Computed values

LaCoNiB2 [I-4m2] by WC => average volume per atom 12.9 Å³ per atom
Ac1 Hg1 I1 O6 [P312], -1.5% equibiaxial strain in (0001) by r2SCAN+D3(BJ) => computed E_g^dir 2.247 eV
Cs1 H2 K4 Rb1 Te2 [I4/mmm], -1.5% uniaxial deformation along [110] by DFT-r2SCAN => average high-frequency dielectric constant 3.634, orientationally averaged refractive index in the long-wavelength limit 1.906
kotulskite (palladium monotelluride) [P6₃/mmc], -0.5% equibiaxial strain in (0001) by rev-vdW-DF2 => min. optical phonon freq. at Γ (imag. as negative) 88.32 cm-1
SbTeO [I4/mmm] by mBEEF => average volume per atom 21.9 Å³ per atom
Al1 Ga1 Sb2 [P2₁/m] by PET-MAD-S 1.6+D3(BJ) (machine-learned potential) => elastic-constant Debye temperature T_D 256.5 K
Cu1 Ge2 Sb3 [Imm2] by DFT-r2SCAN => mass per unit volume 5.729 g cm⁻³, average nearest-neighbor distance 2.561 Å, unit-cell parameter a 4.287 Å, b 12.82 Å, c-axis length 6.055 Å, mean distance d_avg of the 4 nearest atoms from the Sb site 2.625 Å
Ag1 Se2 Y1 [P-42₁m] by evGW0@r2SCAN => computed E_g^dir 1.946 eV
In1 Mg2 N1 [R-3m] by OFR2 => N(E) within ~0.2 eV of E_F 0.279 states/eV per atom, avg. Fermi velocity v_F 5.449 10⁵ m/s
Ag1 In1 Se4 Zn2 [I-42m], in the unit cell of AgZn₂InS₄ by DFT-r2SCAN (remark: without LO-TO splitting) => highest-frequency Γ mode without LO–TO splitting 271 cm-1
Co2 Ni1 Sn4 [R-3m] by DFT-r2SCAN => formation enthalpy 0.03 eV atom⁻¹
Al3 Ga1 N5 Y1 [Imm2] by DFT-PBEsol => average electron effective mass 0.32 mₑ
Cu1 Hf1 Nb1 [P4/nmm] by MS-PBEl => N(E) within ~0.2 eV of E_F 0.794 states/eV per atom
Ag3 Au1 [I4/mmm], biaxially strained by -3% in the (001) plane, cell otherwise fixed by DFT-PBEsol (remark: without LO-TO splitting) => highest-frequency Γ mode without LO–TO splitting 198 cm-1
As2 Be2 K1 Li1 [P-3m1] by MN12-SX => computed E_g^dir 1.996 eV
wurtzite-derived Zn₂PN₃, uniaxial ε_[100] = +2%, ε_⊥ = 0 by DFT (LDA) => ΔE vs. the undeformed cell 4.440 meV/atom, σ_uniaxial (tensile > 0) 6.827 GPa